Formula, Symmetry, Case, Theory, Remark, Result, observed
CaGeSi, No. 156, -, DFT-r2SCAN, -, magnetic moment 0.0 Bohr magnetons per atom, -
AlNaK2H5, No. 25, -, DFT-r2SCAN, -, formation energy per atom -0.3 eV atom⁻¹, -
cinnabar (HgS), -, -, HSE06+D3, -, formation energy per atom -0.3 eV atom⁻¹, "formation enthalpy -0.3014 eV/atom (298 K, red form)"
KNa5Nb2O8, Pm, -, DFT-r2SCAN, -, calculated VBM–CBM gap 4.6 eV, -
In2Te3, No. 82, -, r²SCAN+rVV10, -, formation energy per atom -0.4 eV atom⁻¹, "In2Te3 (β, F-43m): formation enthalpy -199 kJ/mol, or -0.412 eV/atom"
RbHP2O6, No. 9, -, DFT-r2SCAN, -, volume 9 Å³ per atom, -
TaAu2LiS4, No. 10, -, HSE06+D3, -, calculated density 7.71 g cm⁻³; energy relative to competing phases 155 meV per atom, -
ZnSmCsTe3, No. 63, -, DFT-PBE, 4f levels left out, calculated VBM–CBM gap 1.4 eV, -
ZrHfSr2O6, No. 14, -, DFT-r2SCAN, -, magnetic moment 0.0 Bohr magnetons per atom, -
BaCu2Se2, Pnma, -, r²SCAN+D3, -, magnetic moment 0.0 Bohr magnetons per atom, -
NpOs2Al, Fm-3m, -, DFT-r2SCAN, -, calculated density 16.06 g cm⁻³; energy relative to competing phases 117 meV per atom; cohesive energy 6.28 eV atom⁻¹; total DOS at the Fermi energy 0.50 per eV per atom, -
ordered Mg0.25Zn0.75Te, No. 121, temperature: 300, "PET-OMAD, anharmonic (SCPH), static frequency at 300 K, on a structure that the potential relaxed and DFT didn't", -, "static ω(Γ) of the lowest optical branch at T = 300 K (SCPH, MLIP) 49 cm-1", -
V3O4, No. 43, -, r²SCAN+U, -, degree of spin polarisation of a current flowing in the best direction 5 %; largest altermagnetic band splitting 0.15 eV; mean altermagnetic spin-splitting energy ⟨ΔE⟩ 0.025 eV; altermagnetic (AM) stabilisation energy ΔE = min(E_non-AM) − min(E_AM) 29.5 meV per magnetic atom, -
ZrNTe, No. 129, -, r²SCAN+rVV10, -, total DOS at the Fermi energy 0.254 per eV per atom, -
TlNO3, No. 62, -, r²SCAN+rVV10, -, rigidity modulus 9 GPa; elastic modulus (E) 23 GPa, -
AlMnF5, No. 63, -, DFT-PBE, -, largest local moment 4.10 μ_B; J_s 0.00 T; ferromagnetic stabilization energy relative to the lowest competing magnetic order -6 meV per magnetic atom, "AlMnF5 (phase not stated): ordered moment 4.05 μB (for Mn, 1.2 K)"
Sr(OH)2·H2O, Pm, compare: structure, PBE against the same structure, -, PBE energy above the lower-lying structure in the trial's report 20 meV per atom, -
Co3(BO3)2, Pnnm, -, a test of r²SCAN+U's magnetic order (no splitting calculated), -, mean AM spin splitting at the HSE06 level 0.000 eV, -
CuFe4V3, No. 65, -, DFT-r2SCAN, the magnetic order is undecided, magnetic moment 0.2 Bohr magnetons per atom, -
LiNiFeO4, Imma, -, DFT-r2SCAN, -, formation energy per atom -1.4 eV atom⁻¹, -
Th6PdSi2, I4/mcm, -, DFT-r2SCAN, -, volume 27 Å³ per atom, -
BaB2F8, No. 12, -, DFT-r2SCAN, -, formation energy per atom -3.5 eV atom⁻¹, -
orthorhombic FeNdO3, -, -, r²SCAN+U, -, calculated density 6.90 g cm⁻³; energy relative to competing phases -38 meV per atom, "density 6.97 g/cm³ (orthorhombic perovskite, X-ray density)"
Mo3KS3, No. 176, -, DFT-r2SCAN, -, volume 21 Å³ per atom, -
V2KCs3O6F2, No. 164, -, r²SCAN+rVV10, -, rigidity modulus 12 GPa; elastic modulus (E) 33 GPa, -
ZnMgY, No. 189, -, DFT-r2SCAN, -, rigidity modulus 28 GPa; elastic modulus (E) 72 GPa, -
RbMgP, P63/mmc, -, DFT-PBE, -, formation energy per atom -0.5 eV atom⁻¹, -
SrBaPI, No. 11, -, DFT-r2SCAN, -, ion-clamped dielectric constant (r²SCAN) 5.17, -
BiEuGeO6, No. 149, -, r²SCAN+rVV10, -, calculated smallest direct gap 0.65 eV, -
IrW2B6, No. 63, -, DFT-PBE, -, volume 9 Å³ per atom, -
PtGeS, No. 146, -, DFT-r2SCAN, -, calculated density 9.69 g cm⁻³; cohesive energy 4.84 eV atom⁻¹, -
Ni3CoTmB4, No. 31, -, DFT-PBE, 4f moments left out, magnetic moment 0.0 Bohr magnetons per atom, -